crystal, system, functional, remark, result
non-crystalline InGaZnO4 formed by cooling at 3 kelvin per picosecond, "Ga atom (with a share of the trapped electrons; neighbours O at 1.86, 1.90 and 1.97 Å; nearest metal In at 2.72 Å; 3.58 Å from the defect) at interstitial H (charge -1; as a hydroxyl; nearest metals Ga at 2.6 Å, Ga at 2.6 Å, Zn at 3.1 Å, Zn at 3.1 Å and Zn at 3.2 Å)", LAK on r2SCAN geometries, "such values missed their lab check; a learned potential made the glass; metals trap two of the electrons, and in HSE06 such forms are almost never as stable as charge +1; includes a lasting rearrangement of the glass", ⁷¹Ga C_Q -18.3 MHz; EFG tensor asymmetry 0.42
Ga2O3 in the amorphous phase, "Ga atom (bonded to 4 O; 3.65 Å from the defect) at an O vacancy holding two H (charge 0; as two H on metals; the missing O was bonded to 4 Ga; nearest metals Ga at 1.8 Å, Ga at 2.1 Å, Ga at 2.2 Å, Ga at 2.3 Å and Ga at 3.2 Å)", HSE06 on r2SCAN geometries, such values missed their lab check; a learned potential made the glass, ⁷¹Ga C_Q -19.5 MHz
a-InGaZnO (In:Ga:Zn = 2:1:1), "Ga atom (bonded to 4 O; 3.97 Å from the defect) at an O vacancy holding one H (charge +1; as H on metal; the missing O was bonded to 1 In and 2 Ga; nearest metals In at 1.9 Å, Ga at 2.4 Å, Ga at 2.7 Å, Zn at 3.2 Å and Zn at 3.3 Å)", r²SCAN, such values missed their lab check; a learned potential made the glass, ⁷¹Ga C_Q -17.5 MHz; EFG tensor asymmetry 0.53
amorphous In-Ga-Zn oxide (In:Ga:Zn = 2:3:1), "Ga atom (bonded to 4 O at 1.84 to 1.95 Å), defect-free, quenched sample 2", LAK on r2SCAN geometries, "such values missed their lab check; a learned potential made the glass; the sign means little, as η is near 1", ⁷¹Ga C_Q 21.1 MHz
amorphous In-Ga-Zn oxide (In:Ga:Zn = 1:3:2), "Ga atom (bonded to 4 O; 3.12 Å from the defect) at an O vacancy holding one H (charge +1; as H on metal; the missing O was bonded to 1 In and 2 Ga; nearest metals Ga at 1.8 Å, In at 2.1 Å, Ga at 2.8 Å, Ga at 3.2 Å and Ga at 3.2 Å)", HSE06 on r2SCAN geometries, such values missed their lab check; a learned potential made the glass, ⁷¹Ga C_Q 17.9 MHz
amorphous Ga-Zn oxide (Ga:Zn = 5:1), "Ga atom (bonded to 4 O; 3.60 Å from the defect) at an O vacancy holding one H (charge -1; as H on metal; the missing O was bonded to 2 Ga and 1 Zn; nearest metals Ga at 1.2 Å, Ga at 1.8 Å, Zn at 2.5 Å, Ga at 3.3 Å and Ga at 3.3 Å)", r²SCAN, "such values missed their lab check; a learned potential made the glass; metals trap two of the electrons, and in HSE06 such forms are almost never as stable as charge +1", ⁷¹Ga C_Q -14.2 MHz; EFG tensor asymmetry 0.29